First-principles data

Within GFN1-xTB (tight binding), Si2CGe [I-42d] (+2% biaxial strain in the (001) plane) is found to have an effective mass of electrons of 0.33 m_e.
SrSnF4 [P2_1] was studied in PBE (remark: doubtful), where its effective mass of electrons equals 1.01 m_e.
Si2GeO6 [C222] (-2% biaxial strain in the (001) plane) was studied in GLLB-SC, where its effective mass of electrons equals 0.60 m_e.
Within LDA, ordered Hf0.5Zr0.5S1.5Se0.5 [P3m1] (+2% uniaxial strain along [0001], other dimensions held) (remark: doubtful: the gap is so narrow that the bands may be inverted) is found to have an effective mass of electrons of 0.48 m_e.
Within PBEsol, SnSi5C6 [R3] is found to have an effective mass of electrons of 0.38 m_e.
Within r2SCAN, NaMnBi [P4/nmm] (+1.5% biaxial strain in the (110) plane) (remark: doubtful: the result may have an error that comes from the set-up or the analysis) is found to have an effective mass of electrons of 1.02 m_e.
SnSi6C7 [R3m] (-0.75% uniaxial strain along [0001]) was studied in GFN1-xTB (tight binding), where its effective mass of electrons equals 0.62 m_e.
magnesium silicon nitride [P3m1] was studied in PBE, where its effective mass of electrons equals 0.27 m_e.
Ba3HfSn2O9 [Pmmm] (on the lattice of Ba3HfTi2O9) was studied in SCAN, where its effective mass of electrons equals 0.30 m_e.
Within BLYP, cubic RbPbBr3 [Pm-3m] is found to have an effective mass of electrons of 0.22 m_e.
Within LDA, Ge2SiN4 [P2_1/m] (+3% biaxial strain in the (001) plane, other dimensions held) is found to have an effective mass of electrons of 0.32 m_e.
SrAl2ZrO6 [I-42m] (at 10 GPa) was studied in mBJ, where its effective mass of electrons equals 1.30 m_e.
Within PBEsol, KScSiO4 [P63] (on the lattice of KAlSiO4) is found to have an effective mass of electrons of 0.56 m_e.
Within LDA, TaVS5 [P2_1/m] is found to have an effective mass of electrons of 1.39 m_e.
Na2LiAlH6 [Fm-3m] (+2% uniaxial strain along [110]) was studied in PBEsol (remark: doubtful), where its effective mass of electrons equals 0.53 m_e.
PbCdI4 [P3m1] was studied in r2SCAN+rVV10, where its effective mass of electrons equals 0.52 m_e.
Within LDA, ScGa3O6 [R-3] (on the lattice of ScIn3O6) is found to have an effective mass of electrons of 0.27 m_e.
TaNbO5 [P2/m] (-2.4% biaxial strain in the (001) plane) was studied in r2SCAN (remark: doubtful), where its effective mass of electrons equals 0.79 m_e.
GeSc3SbSe7 [P3m1] was studied in r2SCAN, where its effective mass of electrons equals 1.45 m_e.
ordered Ge0.25Si0.75O2 [C2] (+1% biaxial strain in the (001) plane) was studied in PBEsol, where its effective mass of electrons equals 0.61 m_e.
Pb3SrNb2O9 [P-3m1] was studied in PBEsol, where its effective mass of electrons equals 0.50 m_e.
Within PBE, RbAgCl2 [P-3m1] is found to have an effective mass of electrons of 0.37 m_e.
α-boron suboxide was studied in PBEsol+D3(BJ), where its effective mass of electrons equals 0.34 m_e.
Within mBJ, InScSe3 [P63/mmc] is found to have an effective mass of electrons of 0.15 m_e.
Within PBEsol, Al5B2P7 [Imm2] (+1.5% biaxial strain in the (001) plane) is found to have an effective mass of electrons of 0.35 m_e.
ordered W0.5Mo0.5O3 [P4/n] (+2% uniaxial strain along [100], other dimensions held) was studied in PBEsol, where its effective mass of electrons equals 0.24 m_e.
Within LDA, ordered Zr0.5Ti0.5Cl4 [P2] (+0.5% biaxial strain in the (001) plane) (remark: doubtful) is found to have an effective mass of electrons of 5.23 m_e.
Hf2ZrSnO8 [Pmm2] was studied in r2SCAN, where its effective mass of electrons equals 0.47 m_e.
Within PBE, ordered ZnSe0.5S0.25Te0.25 [Pm] (-1.5% biaxial strain in the (010) plane) is found to have an effective mass of electrons of 0.12 m_e.
Cu2ZnHfSe4 [I-4] (+1% uniaxial strain along [001]) was studied in PBEsol, where its effective mass of electrons equals 0.51 m_e.
A two-dimensional crystal of ordered Sn0.5Ge0.5HfO3 (+1% biaxial strain in its plane) was studied in SCAN, where its effective mass of electrons equals 1.11 m_e.
Within revTPSS, Ge3Si3N8 [R3] (-3.6% uniaxial strain along [0001]) is found to have an effective mass of electrons of 0.36 m_e.